DFT results

With BSE on r2SCAN, we obtain for Ge3As2O9 in P63/m a X-ray linear dichroism (XLD) at the oxygen K edge of 1.50 Mb and a BSE depth of the lowest-energy O K-edge XAS peak below the CBM of 0.8 eV.
Calculations on orthorhombic LaInO3 in Pnma with BSE on r2SCAN yield a X-ray linear dichroism (XLD) at the oxygen K edge of 1.46 Mb and a BSE depth of the lowest-energy O K-edge XAS peak below the CBM of -0.6 eV.
With BSE on r2SCAN, we obtain for Sr3Nb2O8 in #148 a X-ray linear dichroism (XLD) at the oxygen K edge of 1.10 Mb and a BSE depth of the lowest-energy O K-edge XAS peak below the CBM of 2.4 eV.
Calculations on anti-K2NiF4-type Ca4Bi2O with BSE on r2SCAN yield a X-ray linear dichroism (XLD) at the oxygen K edge of 3.33 Mb and a BSE depth of the lowest-energy O K-edge XAS peak below the CBM of -0.7 eV.
Calculations on Sc2GeO5 in #15 with BSE on r2SCAN yield a X-ray linear dichroism (XLD) at the oxygen K edge of 1.58 Mb and a BSE depth of the lowest-energy O K-edge XAS peak below the CBM of 1.4 eV.
With BSE on r2SCAN, we obtain for Sr3Sc4O9 in #146 a X-ray linear dichroism (XLD) at the oxygen K edge of 0.74 Mb and a BSE depth of the lowest-energy O K-edge XAS peak below the CBM of -0.2 eV.
Calculations on Ba8HfTi7O24 in #107 with BSE on r2SCAN yield a X-ray linear dichroism (XLD) at the oxygen K edge of 1.13 Mb and a BSE depth of the lowest-energy O K-edge XAS peak below the CBM of 0.3 eV.
Calculations on SiP2O7 in P63/m with BSE on r2SCAN yield a X-ray linear dichroism (XLD) at the oxygen K edge of 1.25 Mb and a BSE depth of the lowest-energy O K-edge XAS peak below the CBM of 1.2 eV.